At the rev-vdW-DF2 level, CCHCHCCHCO adsorbed on the Ir(111) surface shows a minimum bond length from adsorbed-species carbon to surface iridium of 1.99 angstrom, a longest C–C bond in the adsorbed species of 1.50 angstrom and an intra-adsorbate C–O bond length of 1.21 angstrom.